Computed values

Q: What does PBEsol give for rhombohedral YSc2Al2N5 [R3m] ((0001) plane strained biaxially by -3%)?
A: The volume per atom is 10.1 Å3/atom.